DFT results

We ran r²SCAN on CuAu-ordered InAlAs2 and found that its density is 4.75 g/cm^3, its decomposition energy (negative if stable) is 14 meV atom⁻¹ and its E_coh is 3.43 eV per atom. When monoclinic Li2SnO3(11-3) surface [No. 15] is calculated with r²SCAN, the E_surf is 1.10 J m-2.